Simulation summary

CoMn2N3 (#44); r2SCAN; D_calc 5.49 g/cm^3; ΔE vs. competing phases 76 meV atom⁻¹; E_coh 4.58 eV/atom; DOS at E_F 0.48 per eV per atom
ZnNi3O5 (Pbcm); r²SCAN+U; D_calc 6.42 g/cm^3; ΔE vs. competing phases 92 meV atom⁻¹; DOS at E_F 0.23 per eV per atom
VWO4 (Pnc2); r²SCAN+U; D_calc 7.64 g/cm^3; ΔE vs. competing phases 45 meV atom⁻¹
CFSc2 (#123); r2SCAN; D_calc 4.05 g/cm^3; ΔE vs. competing phases 234 meV atom⁻¹; E_coh 5.79 eV/atom; DOS at E_F 0.37 per eV per atom
Nb4S8Zn (#216); r²SCAN+rVV10; D_calc 4.62 g/cm^3; ΔE vs. competing phases 38 meV atom⁻¹; E_coh 5.30 eV/atom
BaCuHSb (#129); r²SCAN+rVV10; D_calc 6.12 g/cm^3; ΔE vs. competing phases 50 meV atom⁻¹; E_coh 3.45 eV/atom; DOS at E_F 0.38 per eV per atom
B4LiMg (#191); r2SCAN; D_calc 2.22 g/cm^3; E_coh 4.78 eV/atom; DOS at E_F 0.215 per eV per atom
Al3GaNb4Ta2 (#38); r²SCAN+rVV10; D_calc 8.76 g/cm^3; ΔE vs. competing phases 7 meV atom⁻¹; E_coh 6.14 eV/atom; DOS at E_F 0.33 per eV per atom
Ba6O16Pb10S10Zr5 (#139); r2SCAN; D_calc 6.87 g/cm^3; ΔE vs. competing phases 15 meV atom⁻¹; E_coh 5.37 eV/atom
IrRhV2 (#38); r2SCAN; D_calc 12.20 g/cm^3; ΔE vs. competing phases -2 meV atom⁻¹; E_coh 6.01 eV/atom; DOS at E_F 0.39 per eV per atom
AcN (#186); r2SCAN; D_calc 8.02 g/cm^3; ΔE vs. competing phases -173 meV atom⁻¹; E_coh 5.45 eV/atom
Co3CuNi4Si16 (#166); r2SCAN; D_calc 4.99 g/cm^3; ΔE vs. competing phases 35 meV atom⁻¹; E_coh 4.98 eV/atom; DOS at E_F 0.14 per eV per atom
Be10N2O7 (#156); r2SCAN; D_calc 2.93 g/cm^3; ΔE vs. competing phases 38 meV atom⁻¹; E_coh 6.03 eV/atom
Cs4Hg3Mg3Te8 (#5); r²SCAN+rVV10; D_calc 5.46 g/cm^3; E_coh 2.64 eV/atom
GeO6V2 (#12); r²SCAN+U; D_calc 4.93 g/cm^3; ΔE vs. competing phases 41 meV atom⁻¹
GePO3N (P1); r2SCAN; D_calc 3.26 g/cm^3; ΔE vs. competing phases 86 meV atom⁻¹; E_coh 4.97 eV/atom